DFT results

| Formula | Symmetry | System | Method | Remark | Result |
|---|---|---|---|---|---|
| MgGeN2 | I-42d | N on Ge's site | HSE06 | - | (+1/0) defect level above the top of the valence band 2.36 eV; (+1/0) defect level below the bottom of the conduction band 1.60 eV; (0/−1) defect level above the top of the valence band 3.04 eV; (0/−1) defect level below the bottom of the conduction band 0.92 eV |
| CuPN₂ | I-42d | - | r2SCAN | - | nearest-neighbour P–N distance 1.65 angstrom; nearest-neighbour Cu–N distance 2.09 angstrom |
| In₄As₃P | P-43m | point defect V_In⁰, indium-rich environment | r²SCAN+rVV10 | - | formation energy without structural relaxation 4.47 eV |
| Mg3N2 | Ia-3 | interstitial N, in the growth that favours it most | r²SCAN with HSE06 band edges | - | midgap formation energy 3.00 eV |
| Li₄WO₅ | P-1 | point defect Tb_Li, 2i site at (0.07, 0.19, 0.7) | DD-RSH-CAM | 4f levels left out | (+2/+1) defect level above the top of the valence band 4.74 eV; (+2/+1) defect level below the bottom of the conduction band 1.90 eV; (+1/0) defect level above the top of the valence band 4.87 eV; (+1/0) defect level below the bottom of the conduction band 1.77 eV; (0/−2) defect level above the top of the valence band 5.06 eV; (0/−2) defect level below the bottom of the conduction band 1.58 eV |
| Ba2La2Se5 | Cmce | (201) surface, ending in La over BaSe2 | r²SCAN+rVV10 | - | surface energy γ 0.73 J/m² |
| MnPtCl₆ | C2 | - | r²SCAN+U+rVV10 | - | magnetic moment on the manganese atom 4.47 μ_B |
| (001)-oriented Ho₂CdGe₂ surface | P4/mbm | terminated by 2 Ho over CdGe₂ | r2SCAN | - | E_vac − EF 3.63 eV |
| YAG (yttrium aluminum garnet) | Ia-3d | (100) facet, terminated by a half-occupied layer of YAl over 2 O | r2SCAN | - | surface energy γ̄ (mean of top and bottom surfaces) 1.80 J/m²; energy of occupied surface states above the valence band maximum 1.59 eV; lowest empty surface level below the bottom of the conduction band 0.76 eV; tensile surface stress averaged over both faces and all in-plane directions 0.9 N/m |
| (100)-oriented monoclinic nickel diphosphide surface | - | terminated by P over Ni, from the bulk band edges | r2SCAN | - | EA 4.82 eV |
| tetragonal LaVO4 | I41/amd | O vacancy | r²SCAN with HSE06 band edges | further charges may be stable | number of unpaired spins in charge state +2 0.00; number of unpaired spins in charge state +1 1; number of unpaired spins in charge state 0 0.00 |
| MgS | F-43m | Cu on Mg's site | HSE06 | further charges may be stable | (+2/0) defect level above the top of the valence band 0.39 eV; (+2/0) defect level below the bottom of the conduction band 4.14 eV; (0/−1) defect level above the top of the valence band 1.99 eV; (0/−1) defect level below the bottom of the conduction band 2.54 eV |